DFT results

At the PBEsol level, Sr2Pb(AsO4)2 (R-3m, #166) shows a theoretical density of 6.08 g/cm3 and an energy relative to competing phases of 4 meV/atom.
According to PBEsol, YCd3 (Cmcm) has a rigidity modulus of 26 GPa and a Young's modulus of 68 GPa.